## Nb<sub>3</sub>Ta–amorphous Al<sub>2</sub>O<sub>3</sub> interface
r2SCAN with HSE06 band edges results
remark: a learned potential made the glass; doubtful
hole barrier: 4.39 eV

## amorphous Y1O1.09N0.27 on 4H-SiC
r2SCAN with hybrid band edges results
remark: a learned potential made the glass
hole barrier: 0.979 eV